{"compound": "amorphous In-Ga-Zn oxide (In:Ga:Zn = 1:3:6)", "system": "O atom (bonded to 2 In and 2 Zn; 3.80 Å from the defect) at interstitial H (charge +1; as a hydroxyl; nearest metals Zn at 2.4 Å, Zn at 2.5 Å, Zn at 2.7 Å, Ga at 2.9 Å and In at 2.9 Å)", "method": "HSE06 on r2SCAN geometries", "remark": "such values missed their lab check; a learned potential made the glass", "¹⁷O quadrupole coupling constant (C_Q) [MHz]": -2.14}
{"compound": "amorphous-phase InGaZnO₄", "system": "O atom (bonded to 2 In and 1 Ga; 3.13 Å from the defect) at an O vacancy holding one H (charge -1; as H on metal; the missing O was bonded to 2 In and 1 Zn; nearest metals In at 1.9 Å, Zn at 2.2 Å, In at 2.2 Å, Ga at 3.3 Å and Ga at 3.6 Å)", "method": "DFT-r2SCAN", "remark": "such values missed their lab check; a learned potential made the glass; it may ionize in a larger cell; metals trap two of the electrons, and in HSE06 such forms are almost never as stable as charge +1; includes a lasting rearrangement of the glass", "¹⁷O quadrupole coupling constant (C_Q) [MHz]": 4.30, "EFG asymmetry parameter η": 0.49}
{"compound": "amorphous-phase Ga₂O₃", "system": "O atom (bonded to 3 Ga at 1.83 to 2.22 Å), no defects, quench #4", "method": "r2SCAN with semicore states", "remark": "such values missed their lab check; a learned potential made the glass", "¹⁷O quadrupole coupling constant (C_Q) [MHz]": 5.58}
{"compound": "amorphous In-Ga mixed oxide with a molar In-to-Ga ratio of 1:1", "system": "O atom (bonded to 4 In; 2.82 Å from the defect) at interstitial H (charge -1; as H on metal; nearest metals In at 1.8 Å, Ga at 2.3 Å, Ga at 2.9 Å, In at 3.0 Å and Ga at 3.2 Å)", "method": "DFT-r2SCAN", "remark": "such values missed their lab check; a learned potential made the glass; usually not the lowest form at this charge; the sign means little, as η is near 1", "¹⁷O quadrupole coupling constant (C_Q) [MHz]": -2.49, "EFG asymmetry parameter η": 0.97}
{"compound": "amorphous multicomponent oxide with In, Ga and Zn cations in a mole ratio of 2:2:1", "system": "O atom (bonded to 2 In and 1 Ga; 3.20 Å from the defect) at interstitial H (charge -1; as H on metal; nearest metals Ga at 1.6 Å, In at 2.5 Å, Zn at 3.3 Å, Zn at 3.3 Å and In at 3.3 Å)", "method": "LAK on r2SCAN geometries", "remark": "such values missed their lab check; a learned potential made the glass; usually not the lowest form at this charge", "¹⁷O quadrupole coupling constant (C_Q) [MHz]": 5.58}
{"compound": "amorphous multicomponent oxide with In, Ga and Zn cations in a mole ratio of 1:2:1", "system": "O atom (bonded to 1 In, 2 Ga and 1 Zn at 1.87 to 2.61 Å), no defects, quench #4", "method": "DFT-r2SCAN", "remark": "such values missed their lab check; a learned potential made the glass", "¹⁷O quadrupole coupling constant (C_Q) [MHz]": 3.79, "EFG asymmetry parameter η": 0.39}
{"compound": "amorphous In2O3", "system": "O atom (of a hydroxyl; neighbours In at 2.20 Å (which has 4 O), In at 2.50 Å (6 O), In at 2.52 Å (6 O); H at 0.993 Å; 0.99 Å from the defect) at interstitial H (charge -1; as a hydroxyl; nearest metals In at 2.3 Å, In at 2.6 Å, In at 2.7 Å, In at 2.8 Å and In at 3.0 Å)", "method": "DFT-r2SCAN", "remark": "such values missed their lab check; a learned potential made the glass; it may ionize in a larger cell; metals trap two of the electrons, and in HSE06 such forms are almost never as stable as charge +1; includes a lasting rearrangement of the glass; the sign means little, as η is near 1", "¹⁷O quadrupole coupling constant (C_Q) [MHz]": 4.52, "EFG asymmetry parameter η": 0.75}
{"compound": "amorphous In-Zn mixed oxide with a molar In-to-Zn ratio of 1:3", "system": "O atom (bonded to 1 In and 3 Zn at 1.96 to 2.12 Å), no defects, quench #1", "method": "LAK on r2SCAN geometries", "remark": "such values missed their lab check; a learned potential made the glass", "¹⁷O quadrupole coupling constant (C_Q) [MHz]": 1.06}
{"compound": "amorphous Ga-Zn mixed oxide with a molar Ga-to-Zn ratio of 2:1", "system": "O atom (bonded to 3 Ga at 1.84 to 1.88 Å), no defects, quench #2", "method": "LAK on r2SCAN geometries", "remark": "such values missed their lab check; a learned potential made the glass", "¹⁷O quadrupole coupling constant (C_Q) [MHz]": 5.43}
{"compound": "amorphous multicomponent oxide with In, Ga and Zn cations in a mole ratio of 4:1:1", "system": "O atom (bonded to 4 In; 3.44 Å from the defect) at an O vacancy holding two H (charge 0; as two H on metals; the missing O was bonded to 3 In and 1 Ga; nearest metals In at 2.2 Å, In at 2.2 Å, In at 2.2 Å, Ga at 2.3 Å and In at 3.1 Å)", "method": "DFT-r2SCAN", "remark": "such values missed their lab check; a learned potential made the glass", "¹⁷O quadrupole coupling constant (C_Q) [MHz]": 2.61, "EFG asymmetry parameter η": 0.54}
{"compound": "amorphous multicomponent oxide with In, Ga and Zn cations in a mole ratio of 1:3:2", "system": "O atom (bonded to 1 In and 2 Zn; 3.45 Å from the defect) at an O vacancy (charge 0; the missing O was bonded to 1 In and 2 Ga; nearest metals Ga at 1.5 Å, Ga at 1.6 Å, In at 2.7 Å, Zn at 3.3 Å and In at 3.5 Å)", "method": "HSE06 on r2SCAN geometries", "remark": "such values missed their lab check; a learned potential made the glass", "¹⁷O quadrupole coupling constant (C_Q) [MHz]": 6.25}
{"compound": "amorphous multicomponent oxide with In, Ga and Zn cations in a mole ratio of 2:1:2", "system": "O atom (bonded to 1 In and 2 Zn; to 2 In and 1 Zn without the defect; 3.25 Å from the defect) at an O vacancy holding one H (charge -1; as H on metal; the missing O was bonded to 1 In, 1 Ga and 2 Zn; nearest metals Ga at 1.5 Å, In at 1.9 Å, Zn at 2.2 Å, In at 3.0 Å and In at 3.6 Å)", "method": "DFT-r2SCAN", "remark": "such values missed their lab check; a learned potential made the glass; metals trap two of the electrons, and in HSE06 such forms are almost never as stable as charge +1", "¹⁷O quadrupole coupling constant (C_Q) [MHz]": -2.34, "EFG asymmetry parameter η": 0.72}
{"compound": "amorphous multicomponent oxide with In, Ga and Zn cations in a mole ratio of 4:2:3", "system": "O atom (bonded to 2 In and 2 Zn; 3.14 Å from the defect) at an O vacancy holding one H (charge +1; as H on metal; the missing O was bonded to 3 In and 1 Zn; nearest metals In at 1.9 Å, Zn at 2.0 Å, In at 2.5 Å, In at 3.1 Å and Zn at 3.5 Å)", "method": "LAK on r2SCAN geometries", "remark": "such values missed their lab check; a learned potential made the glass", "¹⁷O quadrupole coupling constant (C_Q) [MHz]": 2.66}
{"compound": "amorphous multicomponent oxide with In, Ga and Zn cations in a mole ratio of 10:1:1", "system": "O atom (bonded to 4 In; 3.53 Å from the defect) at interstitial H (charge +1; as a hydroxyl; nearest metals In at 2.5 Å, In at 2.6 Å, In at 2.6 Å, In at 2.9 Å and In at 3.1 Å)", "method": "DFT-r2SCAN", "remark": "such values missed their lab check; a learned potential made the glass", "¹⁷O quadrupole coupling constant (C_Q) [MHz]": 2.67, "EFG asymmetry parameter η": 0.41}
{"compound": "amorphous In-Ga-Zn oxide (In:Ga:Zn = 3:2:1)", "system": "O atom (bonded to 2 In and 1 Zn at 1.96 to 2.07 Å), defect-free, quenched sample 2", "method": "HSE06 on r2SCAN geometries", "remark": "such values missed their lab check; a learned potential made the glass", "¹⁷O quadrupole coupling constant (C_Q) [MHz]": 5.31}
{"compound": "amorphous multicomponent oxide with In, Ga and Zn cations in a mole ratio of 2:1:1", "system": "O atom (bonded to 1 In, 1 Ga and 1 Zn; 2.96 Å from the defect) at an O vacancy (charge 0; the missing O was bonded to 1 In, 1 Ga and 1 Zn; nearest metals Zn at 1.5 Å, Ga at 1.7 Å, In at 2.1 Å, Ga at 2.9 Å and Zn at 3.5 Å)", "method": "DFT-r2SCAN", "remark": "such values missed their lab check; a learned potential made the glass", "¹⁷O quadrupole coupling constant (C_Q) [MHz]": 4.09, "EFG asymmetry parameter η": 0.24}